Calculations on Ta4Nb2W3 in P-3m1 with r2SCAN yield a net magnetization of 0.00 μB/atom. Calculations on SnS2 in P42/nmc with HSE06+D3 yield a net magnetization of 0.00 μB/atom. Calculations on Be35ReO36 in Cm with r2SCAN (remark: the magnetic order is undecided) yield a net magnetization of 0.01 μB/atom. With PBEsol, we obtain for Y3Cu4Si4 in Immm a net magnetization of 0.00 μB/atom.